DFT results

When tetragonal Pb$_{2}$SSe [P4/mmm] (+3% uniaxial strain along [001]) is calculated with WC, the energy relative to the unstrained cell is 9.658 meV/atom and the uniaxial stress, positive in tension is 3.528 GPa.
We ran SevenNet-l3i5 (machine-learned potential) on rhombohedral Sn$_{5}$Ge$_{4}$C [R3m] (remark: without LO-TO splitting) and found that its highest zone-center phonon is 436 cm-1.
We ran DFT (PBE) on fluorite-type SrCl2 [Fm-3m] (+0.75% shear strain between [110] and [001]) and found that its lowest optical phonon at the zone centre (negative if imaginary) is 125.4 cm⁻¹, its mean electronic relative permittivity is 2.884 and its long-wavelength refractive index (mean over directions) is 1.698. Experimentally, unstrained SrCl2 (Fm-3m) has a refractive index of 1.6. Experimentally, unstrained SrCl2 (fluorite, Fm-3m) has an electronic permittivity of 2.72.
We ran DFT (r2SCAN) on monoclinic TiNb$_{2}$TaC$_{4}$ [P2/m] (+1.6% biaxial strain in the (010) plane, other dimensions held) and found that its density of states within about 0.2 eV of the Fermi level is 0.338 states/eV per atom, its energy relative to the unstrained cell is 12.47 meV/atom and its mean in-plane stress, positive in tension is 11.12 GPa.
When hexagonal RuCoNi$_{2}$ [P$\bar{6}$m2] is calculated with DFT-LDA, the magnetic moment is 0.65 μB/atom.
When hexagonal LaY [P$\bar{6}$m2] (+1.2% biaxial strain in the (0001) plane) is calculated with DFT (PBE), the density of states within about 0.2 eV of the Fermi level is 1.868 states/eV per atom, the mean Fermi velocity is 2.705 10⁵ m/s, the energy relative to the unstrained cell is 2.408 meV/atom and the mean in-plane stress, positive in tension is 0.749 GPa.
When trigonal CsRbSnF$_{6}$ [P3m1] (+2% biaxial strain in the (10-10) plane) is calculated with GLLB-SC, the hole mass (harmonic mean over directions) is 2.190 m_e.
We ran vdW-DF-cx on NiTlSb2 [P-4m2] (constrained to the TlAlSb2 lattice) and found that its elastic constant C13 is 10.44 GPa, its elastic constant C33 is 14.49 GPa, its elastic constant C44 is 4.05 GPa, its Poisson's ratio (Hill average) is 0.326, its longitudinal speed of sound in a polycrystal is 2.014 km/s and its transverse speed of sound in a polycrystal is 1.024 km/s.
When YScAl4N6 [Cm] (+1.5% biaxial strain in the (001) plane, other dimensions held) is calculated with DFT (PBE), the hole mass (harmonic mean over directions) is 0.476 m_e, the energy relative to the unstrained cell is 6.373 meV/atom and the mean in-plane stress, positive in tension is 6.562 GPa.
When orthorhombic TiWAl$_{4}$ [F222] is calculated with EAM (force field), the volume is 17.1 Å³/atom.
When monoclinic VFe$_{5}$Sn$_{2}$Ge$_{2}$ [Cm] is calculated with DFT (PBE), the volume is 15.1 Å³/atom.
We ran BLYP on half-Heusler NbFeBi [F-43m] and found that its elastic constant C44 is 26.95 GPa, its Poisson's ratio (Hill average) is 0.348, its longitudinal speed of sound in a polycrystal is 4.265 km/s, its transverse speed of sound in a polycrystal is 2.057 km/s and its elastic Debye temperature is 254.7 K.